DFT results

Within r²SCAN, the Ta-Cl complex formed by replacing two Cu atoms with one Ta and one Cl in Cu (copper) in Fm-3m (108-site supercell) (remark: not checked against measurements; the interaction reaches far, so further shells and periodic images may matter; only an order of magnitude, with no vibrational entropy) is found to have a log10 of the equilibrium pairing constant (the pairs' concentration over the product of the lone atoms', all per host atom, in dilute solution at 100 °C) of 2.8 and a log10 of the equilibrium pairing constant (the pairs' concentration over the product of the lone atoms', all per host atom, in dilute solution at 400 °C) of 2.3.